First-principles data

[LDA] PbZrO3 [No. 38]: computed direct gap E_g,dir = 2.786 eV
[rev-vdW-DF2] ordered AlP0.75Sb0.25 [No. 160], uniaxially strained by -2% along [0001]: computed direct gap E_g,dir = 0.586 eV
[WC] GaS, two-dimensional structure: computed direct gap E_g,dir = 2.730 eV
[GGA-PBEsol] hawleyite (CdS): computed direct gap E_g,dir = 1.185 eV; vs experimental value: band gap 2.53 eV (zincblende, 0 K, direct)
[r2SCAN+rVV10] LaOH [No. 70]: computed direct gap E_g,dir = 2.721 eV
[GGA-PBEsol] Hf3GeO8 [No. 65], at 3 GPa: computed direct gap E_g,dir = 1.421 eV
[GGA-PBEsol] 3C-SiC: computed direct gap E_g,dir = 4.459 eV; vs experimental value: smallest direct gap 6.0 eV (cubic, 300 K)
[GGA-PBE] ScBN2 [No. 8]: computed direct gap E_g,dir = 0.346 eV
[PBE+D3] ordered Mg0.2Zn0.8S [No. 160], +3% equibiaxial strain in (0001), other strain components zero: computed direct gap E_g,dir = 2.268 eV
[HSE06@PBE] Ba2NI [No. 166]: computed direct gap E_g,dir = 2.024 eV
[GW (G0W0@PBE)] β-Mg3As2 [No. 164], (10-10) biaxial strain, ε = +2%: computed direct gap E_g,dir = 1.605 eV; vs experimental value: unstrained Mg3As2 (cubic, Ia-3): band gap 2.6 eV
[HSE03] CrMo3O12 [No. 6], lattice parameters set to WMo3O12 values (remark: doubtful): computed direct gap E_g,dir = 2.211 eV